Computed values

We ran r2SCAN meta-GGA on orthorhombic Y<sub>2</sub>HfO<sub>5</sub> (#63) and found that its total magnetic moment per atom is 0.00 μ_B/atom.